First-principles data

r2SCAN on r2SCAN+rVV10 geometries predicts that a free-standing (100) slab of tetragonal (P42/nmc) ZrO2 with 8 cation layers (hkl in the 3.6 × 3.6 × 5.2 Å cell setting, 1×2 surface supercell, pristine surfaces) (remark: not checked against measurements; it may have no barrier to the lower form; only metastable) has a surface energy per unit area (mean of both faces) of 1.6 J/m2, an energy difference E − E_m (m: bulk monoclinic P21/c phase) of 534.7 meV per cation and a magnitude of the vacuum-level offset between the two faces of 0.42 eV. r2SCAN on r2SCAN+rVV10 geometries gives a free-standing (01-12) film of 8 cation layers cut from α (corundum, R-3c) Al2O3 (indexed on a 4.8 × 4.8 × 13.0 Å cell, at -2% biaxial strain, bare) (remark: not checked against measurements) a surface energy per unit area (mean of both faces, relative to the equally strained crystal) of 2.0 J/m2, an energy relative to the bulk α (corundum, R-3c) phase without strain of 396.1 meV per cation, an energy of the equally strained crystal that it was cut from relative to the bulk α (corundum, R-3c) phase without strain of 30.8 meV per cation and a magnitude of the vacuum-level offset between the two faces of 0.00 eV. HSE06 on r2SCAN+rVV10 geometries gives a free-standing (100) film of 6 cation layers cut from rock salt (Fm-3m) GaN (bare) (remark: not checked against measurements) a surface energy per unit area (mean of both faces) of 1.0 J/m2, an energy referenced to the bulk hexagonal wurtzite (P63mc) crystal of 1157.1 meV per cation, an energy of the crystal that it was cut from relative to the bulk wurtzite (P63mc) phase of 967.8 meV per cation and a magnitude of the vacuum-level offset between the two faces of 0.00 eV. PBEsol predicts that the (211) Mo surface [Im-3m] (reconstruction not included) (remark: not checked against measurements) has a surface energy per unit area of 3.3 J/m2. As measured, Mo (bcc, Im-3m) has a mean surface energy of 2.2 J/m².